{"formula": "F-covered Ru(0001) at a coverage of 11.9 F atoms/nm², starting from the clean surface", "case": "cell area 0.76 nm²", "xc": "r2SCAN+rVV10", "mean Bader charge before modification of surface Ru bonded to 2 F of the added atoms [e]": -0.06, "mean net atomic charge (Bader) after modification, surface Ru with 2 added F neighbors [e]": 0.42, "starting mean length of the surviving Ru–Ru back bonds at surface Ru to which 2 added F will be bonded [angstrom]": 2.656, "mean d(Ru–Ru) of intact back bonds, post-modification, surface Ru with 2 added F [angstrom]": 2.654}
{"formula": "half-Heusler MgPtSb", "sg": "F-43m", "xc": "GGA-PBEsol", "unit-cell parameter a [angstrom]": 6.277, "lab value": "a = 6.263 Å (filled zincblende type)"}
{"formula": "gaseous [Sc(NH2)3]2", "xc": "PBE0-D3(BJ)", "molecular dipole [D]": 0.04, "E_HOMO [eV]": -6.54, "calculated HOMO–LUMO gap [eV]": 5.82, "zero point energy [kJ/mol]": 386.9, "molar entropy under standard conditions of pressure, 298 K [J/(mol K)]": 533, "harmonic IR peak position of the most intense band [cm^-1]": 669}
{"formula": "InGaZnO4 with an amorphous structure", "case": "O atom (bonded to 2 In and 1 Ga; 2.77 Å from the defect) at an O vacancy (charge +2; the missing O was bonded to 2 In and 1 Ga; nearest metals In at 2.3 Å, In at 2.5 Å, Ga at 3.0 Å, In at 3.2 Å and Ga at 3.4 Å)", "xc": "LAK on r2SCAN geometries", "remark": "such values missed their lab check; a learned potential made the glass", "NQCC C_Q for ¹⁷O [MHz]": 4.76}
{"formula": "pair of chlorine atoms replacing neighboring sulfur atoms on opposite faces of a free-standing 2H-phase MoS2 monolayer", "xc": "rev-vdW-DF2", "ground-state charge for electron chemical potential at midgap [e]": 1}
{"formula": "silanol-terminated SiO2 (α-cristobalite, (101) face) with 4.9 single ≡Si–OH sites per nm²", "case": "Hf atom (in C6H16HfN2; bonded to 2 N, and to 2 O of the surface) of the adsorbed product of the step O-H* + O-Hf(NEtMe)3* → (O)2Hf(NEtMe)2* + HNEtMe (earlier: Hf(NEtMe)4 binds at O-H and loses NEtMe as HNEtMe), adsorption density 0.61 nm⁻²", "xc": "r2SCAN+rVV10", "remark": "the product may have lower forms", "minimum bond distance r_min(Hf–N) [angstrom]": 2.01, "longest Hf–N bond length [angstrom]": 2.07, "shortest Hf–O_surf bond distance [angstrom]": 1.95, "longest Hf–O(surf) bond length [angstrom]": 1.96, "vertical distance above the highest heavy atom of the adsorbate-free surface [angstrom]": 0.8}
{"formula": "an isolated pair of neutral Sc and Ag atoms", "case": "lowest electronic state found, relative to the separate atoms", "xc": "scalar-relativistic r2SCAN", "remark": "not checked against measurements", "pair interaction energy at an interatomic distance of 2 Å [eV]": 0.303, "pair interaction energy at an interatomic distance of 2.2 Å [eV]": -0.955, "pair interaction energy at an interatomic distance of 2.4 Å [eV]": -1.521}
{"formula": "gaseous PtO3", "case": "name: platinum trioxide", "xc": "B2GP-PLYP-D3(BJ)//ωB97X-D3(BJ)", "remark": "not checked against measurements; the double hybrid and the other functionals disagree", "vertical ionization energy [eV]": 11.94}
{"formula": "anatase cell of 8 TiO2 units with scandium replacing 2 of the titanium atoms and 2 H in the interstices", "case": "energetically most favorable arrangement found, stress-free cell (P-1)", "xc": "GGA-PBEsol", "remark": "not checked against measurements", "softest optical mode frequency at Γ (26 atoms per cell, LO-TO splitting not included) [cm^-1]": 69, "Gamma-point frequency of the top optical branch (26-atom cell, nonanalytic term omitted) [cm^-1]": 3360}
{"formula": "organosilicate glass (SiCOH) with CH3/Si = 1/3 (Si30C10O55H30 model)", "case": "reaction Si-CH3 + NH3 → Si-NH2 + CH4 of one molecule with one Si-CH3 bond, attack at the Si of one SiO3C1 unit, 1.83 Å bond taken as typical, leaving C attached to 3 H and 1 Si at 108°, 112° and 113° to this bond", "xc": "PBE0-D3(BJ) on r2SCAN+rVV10 geometries", "remark": "the same calculation in r2SCAN+rVV10 missed its lab check on reaction energies; the glass is a bond-switching model", "net reaction energy (zero at infinitely separated molecule and glass, byproduct evolved as free gas, exothermic negative) [eV]": -0.60}
{"formula": "gaseous RuCl3(OH)⁺", "case": "doublet, cation of: trichloro(hydroxo)ruthenium", "xc": "ωB97X-D3(BJ)", "maximum Hirshfeld spin population on a single Cl atom": 0.15, "Hirshfeld fragment spin population ρ_spin of the hydroxo ligand": 0.06}
{"formula": "GaN", "case": "complex of Fe at the Ga position and a vacancy on the N sublattice, charge +2, spin 2, about Cs symmetry, nucleus: Ga with 3 N at 1.87 to 1.88 Å, 3.66 Å from the atom with the most spin", "xc": "PBEsol on HSE06 geometries", "e²qQ/h for ⁶⁹Ga [MHz]": 98.6, "integrated spin magnetization in the atom's Voronoi volume [electrons]": -0.045}
{"formula": "clean (100)-oriented TiN surface", "case": "O atom (bonded to H and O, and to Ti of the surface) of intact adsorbed H2O2, adsorption density 0.86 nm⁻²", "xc": "RPBE ΔSCF on r2SCAN+rVV10 geometries", "remark": "not checked against measurements; at best metastable, as a reacted form is lower", "O 1s BE shift from O bonded to H and O in H2O2 vapor, with the adsorbate-free surface's WF added [eV]": -4.82}
{"formula": "vacant O site in amorphous Ga2O3", "case": "structure 2, 180 atoms per cell", "xc": "HISS", "remark": "a learned potential made the glass; not checked against measurements", "percolation barrier for migration, referenced to the deepest site, charge +2 [eV]": 1.88}
{"formula": "amorphous In-Ga-Zn oxide (In:Ga:Zn = 5:1:6)", "case": "O atom (of a hydroxyl; neighbours Zn at 2.09 Å (which has 5 O), In at 2.13 Å (6 O); H at 0.978 Å; 0.98 Å from the defect) at interstitial H (charge -1; as a hydroxyl; nearest metals In at 2.5 Å, In at 2.6 Å, Zn at 2.6 Å, Zn at 2.7 Å and In at 2.9 Å)", "xc": "r²SCAN", "remark": "not checked against measurements; a learned potential made the glass; it may ionize in a larger cell; metals trap two of the electrons, and in HSE06 such forms are almost never as stable as charge +1; includes a lasting rearrangement of the glass; without the cell's charged background, about 0.2 eV higher per unit of positive charge; with the core hole its sign may differ", "initial-state O 1s binding energy relative to the average for oxygen in the defect-free film [eV]": -0.26, "initial-state oxygen 1s core-electron binding energy minus that of the same atom without the defect [eV]": -0.06}
{"formula": "aqueous cleavage of the Si-N bond of Si(SiH3)(NH2)2-NHSiH3 (a cluster model of silicon-rich nitride) by OH⁻", "case": "3 extra explicit H2O, [etchant] = 1 M, associative pathway", "xc": "r2SCAN-D4/SMD//B3LYP-D4", "remark": "this method missed its lab check; the change with temperature is unreliable; ωB97M-V's Si-N barriers are far below those from measured etch rates", "common logarithm of the transition-state theory (TST) rate per bond per second in 1 molar etchant at 80 °C": 4.4}